Computed values

sapphire (Al2O3), Mg-Mg pair (Mg_Al–Mg_Al), charge 0, spin 1, about Ci symmetry, nucleus: Al with 6 O at 1.83 to 2.01 Å, 1.84 Å from the atom with the most spin, mean of 2 alike / DD-PBE0 on HSE06 geometries (remark: the isotropic part lacks core polarization) / ²⁷Al isotropic hyperfine coupling constant -12.5 MHz / axial part b of the aluminum-27 hyperfine interaction (A∥ = A_iso + 2b) 0.65 MHz
wurtzite AlN (P63mc), Ga on Al's site next to Ge on Al's site, charge 0, spin 1/2, about Cs symmetry, nucleus: Al with 4 N at 1.86 to 1.90 Å, 3.16 Å from the atom with the most spin, mean of 2 alike / PBEsol on HSE06 geometries (remark: this charge is never the stable one; rough, as it's sensitive to the k-mesh; the isotropic part lacks core polarization) / ²⁷Al isotropic hyperfine coupling constant 17.1 MHz / axial part b of the aluminum-27 hyperfine interaction (A∥ = A_iso + 2b) 1.17 MHz